AsSeCl (P21/m)
functional: r2SCAN+D3(BJ)
calculated electronic band gap: 1.11 eV

VRuSi (I4mm), on the lattice of MoRuSi
functional: optB88-vdW
calculated electronic band gap: 0.00 eV

Er3Sb2Te (P-3m1)
functional: HSE06
calculated electronic band gap: 0.00 eV

BHfSTi (P-3m1, no. 164)
functional: PBEsol
calculated electronic band gap: 0.00 eV

Ca2Ni2Zn (C2/m, no. 12)
functional: HSE06
calculated electronic band gap: 0.00 eV

Cs2Cu2SSe (Amm2, no. 38)
functional: LDA+U
calculated electronic band gap: 1.98 eV

AuGaSc2 (Fm-3m, no. 225)
functional: r2SCAN
calculated electronic band gap: 0.00 eV

CaLi4P2 (R-3m, no. 166)
functional: r2SCANh
calculated electronic band gap: 1.93 eV